Simulation summary

[DD-PBE0 on HSE06 geometries] bixbyite In2O3 [No. 206], Zn-Zr pair (ZnIn–ZrIn), charge +1, spin 1/2, on the In site with 6 O at a mean 2.19 Å and the In site with 6 O at a mean 2.19 Å, about C1 symmetry, nucleus: In with 6 O at 2.15 to 2.19 Å, 2.17 Å from the atom with the most spin (remark: the isotropic part lacks core polarization): isotropic ¹¹⁵In hyperfine coupling a = -113 MHz, axial ¹¹⁵In hyperfine coupling b (A∥ = a + 2b) = -3.20 MHz
[r2SCAN+rVV10] Cl–Si(100)(2×1) with one Si–Cl bond per dimer atom, surface Cl atom (bonded to Al of the adsorbate; 2.7 Å above the adsorbate-free surface's top heavy atom) beside reacted AlHMe2 (split into CH4AlCl (with Cl from the slab, on Cl) and CH3 (on Si)), θ = 0.85 nm⁻² (remark: other products may be lower): bond length Cl-Al (to the adsorbate) = 2.12 Å
[CCSD(T)//ωB97X-D3(BJ)] gas-phase dissociative ionization e⁻ + P(NMe2)3 → P(NMe2)2 + NMe2⁺ (rearranged) + 2 e⁻ (remark: not checked against measurements): thermochemical threshold energy at 0 K = 8.75 eV
[HSE06 on r2SCAN geometries] amorphous multicomponent oxide with In, Ga and Zn cations in a mole ratio of 2:3:1, O atom (bonded to 1 In, 1 Ga and 1 Zn; 2.54 Å from the defect) at an O vacancy holding one H (charge +1; as H on metal; the missing O was bonded to 2 In and 2 Ga; nearest metals Ga at 1.9 Å, Ga at 2.2 Å, In at 2.4 Å, In at 2.4 Å and Zn at 3.5 Å) (remark: such values missed their lab check; a learned potential made the glass): quadrupole coupling C_Q of ¹⁷O = 2.94 MHz
[r2SCAN + T-matrix and Boltzmann transport] rhombohedral ZnInGaO4 (zinc indium gallium oxide) [No. 160], substitutional Co on the In site (CoIn), ordered model, q = +1, 1 unpaired electron(s), no phonon–free-carrier scattering, 1×10²⁰ cm⁻³ defects, direction-averaged (remark: this method missed its lab check on dopants that give free carriers; the defect's scattering is probably a little low; leaves out scattering by the defect's spin or reorientation; the change in the bonds probably reaches beyond the atoms calculated; the real, disordered material conducts heat much less well): lattice thermal conductivity at 200 K = 35.3 W/(m K), lattice thermal conductivity at 400 K = 15.4 W/(m K), lattice thermal conductivity at 600 K = 9.83 W/(m K)
[optB86b-vdW on r2SCAN geometries] tetragonal TiAlN2 (titanium aluminum nitride) [No. 141], vacancy-mediated migration of Bi, alloy with ordered site occupancy, diffusing atom at a N lattice site, forming a pair with a missing N atom (remark: the same calculation in r2SCAN missed its lab check): activation energy of diffusion at a fixed vacancy concentration = 2.32 eV
[HSE06 on r2SCAN geometries] amorphous multicomponent oxide with In, Ga and Zn cations in a mole ratio of 3:1:1, non-defective (remark: such values missed their lab check; a learned potential made the glass): mean size of the quadrupole coupling C_Q of ¹⁷O (mean over 8 quenched samples) = 3.51 MHz, mean size of the quadrupole coupling C_Q of ¹⁷O (lowest of 8 quenched samples) = 3.22 MHz, mean size of the quadrupole coupling C_Q of ¹⁷O (highest of 8 quenched samples) = 3.74 MHz, scatter (1σ) of the mean size of the quadrupole coupling C_Q of ¹⁷O (over 8 quenched samples) = 0.17 MHz, mean size of the quadrupole coupling C_Q of ⁶⁷Zn (mean over 8 quenched samples) = 22.7 MHz, mean size of the quadrupole coupling C_Q of ⁶⁷Zn (lowest of 8 quenched samples) = 19.9 MHz
[rev-vdW-DF2//r2SCAN+rVV10] Ge(100)-(2×1):OH,H with one OH and one H per dimer and the OH groups aligned along one side of the row, reaction O-H* + Ti(NMe2)4 → O-Ti(NMe2)3* + HNMe2 (first ligand exchange), 1.28 nm² slab cell (remark: not checked against measurements): adsorption energy before reaction (negative if bound) = -0.90 eV, reaction energy (from the separated reactants to the separated products) = -1.30 eV, reaction energy (from the separated reactants to the adsorbed products, before desorption) = -1.36 eV, desorption energy of the gaseous product = 0.07 eV